Simulation summary

hexagonal NaLu3Ni2Ge6 (P6/mmm, hexagonal) was studied in r²SCAN, where its net spin moment equals 0.0 Bohr magnetons per atom.

tetragonal Nd2SiSe (I4_1/amd, tetragonal) was studied in r²SCAN+rVV10 (remark: 4f moments left out), where its net spin moment equals 0.0 Bohr magnetons per atom.

monoclinic CaFe2O4 (monocalcium ferrite) (P2_1/m, monoclinic) was studied in r²SCAN+U+rVV10, where its net spin moment equals 0.0 Bohr magnetons per atom.

chalcopyrite CuGaSe2 (I-42d) was studied in r²SCAN+rVV10, where its net spin moment equals 0.0 Bohr magnetons per atom.

Within r²SCAN+rVV10, cubic NaCaBi (F-43m, cubic) is found to have a net spin moment of 0.0 Bohr magnetons per atom.

orthorhombic CuCo2(CN)3 (Cmc2_1, orthorhombic) was studied in r²SCAN (remark: the magnetic order is undecided), where its net spin moment equals 0.0 Bohr magnetons per atom.

Within r²SCAN, orthorhombic Au4In3Sn (Pmm2, orthorhombic) is found to have a net spin moment of 0.0 Bohr magnetons per atom.

cubic Ti2NbRh (Fm-3m, cubic) was studied in r²SCAN, where its net spin moment equals 0.3 Bohr magnetons per atom.

Within r²SCAN, cubic Ti3Ni (Pm-3n, cubic) is found to have a net spin moment of 0.0 Bohr magnetons per atom.

orthorhombic Ba2CuTcO5 (Pmmm, orthorhombic) was studied in r²SCAN, where its net spin moment equals 0.0 Bohr magnetons per atom.

Within r²SCAN+U, monoclinic Ti3F11 (C2, monoclinic) is found to have a net spin moment of 0.1 Bohr magnetons per atom.

Within r²SCAN+U, triclinic Li2VTe2O9 (P-1, triclinic) (remark: the magnetic order is undecided) is found to have a net spin moment of 0.1 Bohr magnetons per atom.